Simulation summary

Compound, Space group, Theory, Result
Ba₇Bi₄O, "C2/m, no. 12", HSE06 + SOC, "intrinsic charge-carrier density (ni, 600 K) 4.8e+15 cm^-3; intrinsic charge-carrier density (ni, 900 K) 3.8e+17 cm^-3"
Ag2Se, P212121, HSE06 + SOC, "intrinsic charge-carrier density (ni, 300 K) 5.9e+18 cm^-3; intrinsic charge-carrier density (ni, 600 K) 1.4e+19 cm^-3; intrinsic charge-carrier density (ni, 900 K) 2.6e+19 cm^-3"